Calculations on rhombohedral KYS2 (10-14) on top of trigonal MgCl2 (0001) with r2SCAN+rVV10 yield an ideal work of separation (W_sep) of 0.194 J/m^2, a closest atomic contact across the interface of 3.28 Å and an interface dipole potential step ΔV of 0.230 eV. Calculations on I-4 Cu2ZnSnS4(100) on Pm-3m KTaO3(100) with r2SCAN+rVV10 with HSE06 band edges yield a valence-band offset (Cu2ZnSnS4 minus KTaO3) of 2.65 eV and a conduction-band offset (Cu2ZnSnS4 minus KTaO3) of 0.553 eV.